We ran LDA on Mn6IrNiN2 (P4/mmm) (at 5 GPa) and found that its volume is 9.6 Å³/atom.